| crystal | case | method | result |
|---|---|---|---|
| gaseous MoO2EtCl⁺ | doublet, cation of: chloro(ethyl)dioxomolybdenum | ωB97X-D3(BJ) | Mo-O distance (center to ligand) 1.646 Å; Mo-C distance (center to ligand) 2.322 Å; Mo-Cl distance 2.209 Å; C-Mo-Cl angle 113 degrees; smallest C-Mo-O angle 105 degrees; largest C-Mo-O angle 106 degrees |
| the gas-phase ligand exchange MoO2(acac)2 + Si2H6 → MoH(O)2(acac) + CH3C(O)CHC(CH3)OSiH2SiH3 | acac: acetylacetonate | ωB97X-D3(BJ) | Mo-O distance (reacting bond in the first reactant) 2.00 Å; Mo-O Mayer bond order (reacting bond in the first reactant) 0.95; Hirshfeld charge on the Mo in the first reactant 0.93 e; Si-H distance (reacting bond in the second reactant) 1.49 Å; Si-H Mayer bond order (reacting bond in the second reactant) 0.95; Hirshfeld charge on the Si at the reaction site in the second reactant 0.2 e |